{"formula": "Rh-site Mo at the [1-10] symmetric tilt Σ3 (111) grain boundary in CsCl-type RhAl", "case": "areal solute density 1/0.61 nm⁻²", "xc": "RPBE", "remark": "not checked against measurements", "segregation energy from a substitutional site in bulk RhAl (negative if bound) (most stable site) [eV]": -0.51}